Computed values

AlCl3 on an a-HfO2 surface with an OH density of 6.7 nm⁻², coverage 0.84 per nm², intact | RPA@PBEsol//r2SCAN+rVV10 (remark: not checked against measurements; one small patch, and a learned potential made the glass; counts from the monomer, though the vapour can be largely dimers; a bond of the surface opens) | adsorption energy E_ads (negative = exothermic) -2.68 eV
BuOH adsorbed on amorphous SiO2 with 4.1 F per nm², coverage 0.69 per nm², intact | rev-vdW-DF2//r2SCAN+rVV10 (remark: not checked against measurements; one small patch, and a learned potential made the glass; the surface is metastable, as it has a lower form) | adsorption energy E_ads (negative = exothermic) -0.58 eV
O-precovered Ru(0001) (11.8 O per nm²) with adsorbed N2H4, 1.02 nm² cell | RPBE//rev-vdW-DF2 (remark: the same calculation in rev-vdW-DF2 missed its lab check on clean surfaces) | E_ads (negative if bound) -0.59 eV | change in adsorption energy relative to the clean surface (positive = weaker binding) 0.19 eV
bis(N,N'-diisopropylacetamidinato)nickel adsorbed on hydroxylated α-Al2O3(0001), with 15.3 bridging OH per nm², coverage 0.73 per nm², intact | r2SCAN+rVV10 (remark: not checked against measurements) | adsorption energy E_ads (negative = exothermic) -1.31 eV
SiH4 adsorbed on bare anatase TiO2(001), coverage 0.78 per nm², intact | ωB97M-V//r2SCAN+rVV10 (remark: not checked against measurements; the real surface's reconstruction is left out; at best metastable, as a reacted form is lower in r2SCAN+rVV10) | adsorption energy E_ads (negative = exothermic) -1.14 eV
H2S on Pt(111) precovered with 0.25 ML O in fcc sites, (2×2) cell, coverage 0.94 per nm², intact | r2SCAN+rVV10 (remark: not checked against measurements) | adsorption energy E_ads (negative = exothermic) -1.25 eV
C2H4 adsorbed on the N/Ti termination of TiN(100) | rev-vdW-DF2 (remark: this method missed its lab check) | E_ads (negative if bound) -0.44 eV | formation energy ΔEf with respect to gaseous CH4 and H2 1.92 eV
SiMe2(NMe2)2 adsorbed on Si0.5Ge0.5(100)-(2×1), with one H on each dimer atom, coverage 0.82 per nm², intact | RPBE-D3//r2SCAN+rVV10 (remark: not checked against measurements; one random arrangement of the alloy) | adsorption energy E_ads (negative = exothermic) -0.52 eV
CH4* on Rh(111) | RPBE//rev-vdW-DF2 (remark: the same calculation in rev-vdW-DF2 missed its lab check) | E_ads (negative if bound) 0.11 eV
atomic Cl adsorbed on bare Mo(110), coverage 0.89 per nm² | vdW-DF2 (remark: the same calculation in r2SCAN+rVV10 missed its lab check) | adsorption energy E_ads (negative = exothermic) -3.87 eV | Ead referenced to 0.5 Cl2 -2.74 eV
MoOCl4(ads) on Si-terminated t-MoSi2(112) (Mo precoverage = 19.4 nm⁻²), 1.24 nm² cell | r2SCAN+rVV10//rev-vdW-DF2 (remark: the same calculation in rev-vdW-DF2 missed its lab check on clean surfaces; the surface itself rearranges; the layer rearranges into a lower form than its reference; an adsorbed state may be short-lived; it may split as it lands) | E_ads (negative if bound) -8.50 eV
CH3OH adsorbed on Si-terminated IrSi(011) (axes b < a < c) | optB88-vdW//rev-vdW-DF2 (remark: the same calculation in rev-vdW-DF2 missed its lab check) | E_ads (negative if bound) -0.95 eV | formation energy E_f with respect to gaseous CH4, H2O and H2 0.20 eV
tricarbonyl(2,3-dimethylbutadiene)ruthenium adsorbed on bare RuO2(110), coverage 0.85 per nm², intact | vdW-DF2 (remark: the same calculation in r2SCAN+rVV10 missed its lab check) | adsorption energy E_ads (negative = exothermic) -1.51 eV
MoI3 on Mo/N-terminated β-Mo2N(001) | r2SCAN+rVV10//rev-vdW-DF2 (remark: the same calculation in rev-vdW-DF2 missed its lab check; some starts fell apart, so it may be short-lived) | E_ads (negative if bound) -5.77 eV | E_form (ref. Mo(s), HI(g), H2(g)) -5.35 eV
EtI adsorbed on bare Cu(111), coverage 1.14 per nm², intact | r2SCAN+rVV10 (remark: this method missed its lab check) | adsorption energy E_ads (negative = exothermic) -0.86 eV
SiH2(NEt2)2 adsorbed on bare monoclinic ZrO2(-111), coverage 0.75 per nm², intact | ωB97M-V//r2SCAN+rVV10 (remark: not checked against measurements) | adsorption energy E_ads (negative = exothermic) -2.18 eV
EtCOOH adsorbed on W(110), with half a layer of O in threefold hollows (2×1), coverage 0.88 per nm², intact | vdW-DF2 (remark: not checked against measurements) | adsorption energy E_ads (negative = exothermic) -0.92 eV
Cl* on clean Co(0001), coverage 1.19 per nm² | rev-vdW-DF2 (remark: the same calculation in r2SCAN+rVV10 missed its lab check) | adsorption energy E_ads (negative = exothermic) -3.78 eV | Ead referenced to 0.5 Cl2 -2.36 eV
SiH3(NiPr2) adsorbed on hydroxylated hexagonal La2O3(0001), with 10.0 OH per nm², coverage 0.83 per nm², intact | r2SCAN+rVV10 (remark: not checked against measurements; one of several forms of this termination; the surface is metastable, as it has a lower form) | adsorption energy E_ads (negative = exothermic) -1.02 eV
SiH3(NEt2) adsorbed on bare Si(100), with buckled dimers (p(2×2)), coverage 0.85 per nm², intact | RPBE-D3//r2SCAN+rVV10 (remark: the same calculation in r2SCAN+rVV10 missed its lab check; at best metastable, as a reacted form is lower in r2SCAN+rVV10) | adsorption energy E_ads (negative = exothermic) -1.36 eV
OH/InP(110) adsorption system with a bare substrate, coverage 0.68 per nm², intact | HSE06-D3//r2SCAN+rVV10 (remark: the same calculation in r2SCAN+rVV10 missed its lab check) | adsorption energy E_ads (negative = exothermic) -2.00 eV
HfCp(NMe2)3 adsorbed on bare CoSi2(111), ending in a Si-Co-Si trilayer, coverage 0.91 per nm², intact | vdW-DF2 (remark: not checked against measurements) | adsorption energy E_ads (negative = exothermic) -0.47 eV
AlCl3 adsorbed on the Cl-precovered Al-terminated θ-CuAl2(001) surface (8.2 Cl atoms/nm²), 1.46 nm² cell | optB88-vdW//rev-vdW-DF2 (remark: the same calculation in rev-vdW-DF2 missed its lab check on clean surfaces; the surface itself rearranges; the layer rearranges into a higher form than its reference, and a lower one may exist; an adsorbed state may be short-lived) | E_ads (negative if bound) -0.52 eV | change in adsorption energy relative to the clean surface (positive = weaker binding) 1.41 eV
Ir(EtCp)(CO)2 adsorbed on Ir(111) | RPBE//rev-vdW-DF2 (remark: the same calculation in rev-vdW-DF2 missed its lab check) | E_ads (negative if bound) -1.08 eV | formation energy relative to Ir(s), CH4(g), H2O(g) and H2(g) 11.09 eV